DFT results

crystal & symmetry & theory & conduction-band effective mass [m_0] \\
\hline
Sn$_{3}$HfO$_{8}$ & P2/m, #10 & PBE & 0.24 \\